Calculated properties

* FeTlO₃ (R3̄), strained +2.25% in shear between [11̄00] and [112̄0]: HSE calculated E_g 0.00 eV
* Ag₁₂Bi₃Sn (P4/mmm): TM electronic density of states near the Fermi level (within about 0.4 eV) 0.309 states/eV per atom
* SiSb₄Se₇ (P3̄m1): r2SCAN+rVV10 polycrystalline shear modulus in the Voigt-Reuss-Hill approximation 24.84 GPa, aggregate Young's modulus Y (VRH) 61.24 GPa, single-crystal elastic constant C11 96.91 GPa, single-crystal elastic constant C12 25.30 GPa, single-crystal elastic constant C13 20.98 GPa
* C₄H₈N₂O₂Se (P1̄), ε_biax = +0.5% in the (010) plane: r2SCAN+D3(BJ) (remark: doubtful) directional harmonic mean hole mass ⟨1/m_h*⟩⁻¹ 3.705 mₑ